Q: What does optB86b-vdW on r²SCAN geometries give for Si migration by the vacancy mechanism in TaN in P-62m (on Ta's site, paired with a vacancy of Ta) (remark: not checked against measurements; activation energies built on it missed their lab check)?
A: The migration barrier (along [001]) is 3.81 eV, the upper bound on the migration barrier (in all three dimensions) is 5.09 eV and the top of the highest hop in which the guest moves (above the lowest guest-vacancy pair) is 3.79 eV.

Q: What does DFT (r2SCAN) give for vacancy-assisted Nb migration in intermetallic RuAl in Pm-3m (Nb substituting for Ru together with an Ru vacancy as the initial state, whose lowest-energy solute-vacancy complex places Nb on an Al site) (remark: not checked against measurements; an upper bound; activation energies built on it missed their lab check)?
A: The migration barrier (in all three dimensions) is 2.75 eV and the top of the highest hop in which the guest moves (above the lowest guest-vacancy pair) is 2.01 eV.

Task: estimate the DFT (r2SCAN) result for diffusion of the interstitial B along the (103)[010] symmetric tilt grain boundary in C11b WSi2 (remark: not checked against measurements).
Answer: migration barrier (along [010]) 2.95 eV, migration barrier (along [-301]) 3.21 eV, migration barrier in the easiest direction minus the bulk's 1.23 eV and migration barrier in the easiest direction minus the bulk's, plus the segregation energy -0.20 eV

Task: estimate the DFT (r2SCAN) result for Mn migration by the vacancy mechanism in ZrC in Fm-3m (on Zr's site, paired with a vacancy of Zr) (remark: not checked against measurements; a lower path may be missing; activation energies built on it missed their lab check).
Answer: migration barrier (in all three dimensions) 4.74 eV and top of the highest hop in which the guest moves (above the lowest guest-vacancy pair) 4.46 eV

Q: What does optB86b-vdW on r²SCAN geometries give for vacancy-assisted Mg migration in HfB2 (hafnium boride) in P6/mmm (on the Hf sublattice, in a pair with one Hf vacancy) (remark: not checked against measurements; activation energies built on it missed their lab check)?
A: The migration barrier (within the (001) plane) is 5.68 eV, the upper bound on the migration barrier (in all three dimensions) is 8.89 eV and the top of the highest hop in which the guest moves (above the lowest guest-vacancy pair) is 2.34 eV.